Computed values

Compound & Case & Theory & Remark & Result \\
\hline
reaction Cu(iPr-amd)* → Cu* + iPr-amd* on Cu(111) & iPr-amd: N,N'-diisopropylacetamidinate & r²SCAN+rVV10//rev-vdW-DF2 & this method puts whole depositions too far uphill & energy change of the surface reaction, each species adsorbed on its own 0.20 eV \\
isolated slab with 5 metal-atom layers built from bulk P42/nmc HfO$_{2}$ in the (112) orientation & indexed on a 3.6 × 3.6 × 5.2 Å cell, bare, held to its symmetry & r²SCAN+rVV10 & not checked against measurements; keeps its phase only while its symmetry is held & mean Bader charge of the cations in cation layer 1, counted inward from the surface and averaged over the two faces 2.60 e; mean Bader charge of the cations in cation layer 2, counted inward from the surface and averaged over the two faces 2.66 e; mean Bader charge of the cations in cation layer 3, counted inward from the surface and averaged over the two faces 2.69 e \\
gas-phase reaction Ir(MeCp)(cod) → IrH(cod) + cyclo[C(CH2)CHCHCHCH] & cod: 1,5-cyclooctadiene & ωB97M-V//PBE0-D3(BJ) & this method missed its lab check on main-group barriers; the saddle lies below the separated products & ΔH‡(298 K), single step 330.4 kJ/mol \\
Ca-substituted Pbca ZrO$_{2}$ (antipolar orthorhombic), Ca/(all cations) = 3.12%, compensating O vacancy site fraction = 1.56% & clamped to the polar phase's (111) plane at -3% biaxial strain, in its own lowest orientation, one quasi-random Zr31CaO63 cell & r²SCAN+rVV10 & not checked against measurements & energy above the polar Pca2_1 film -22.8 meV per formula unit \\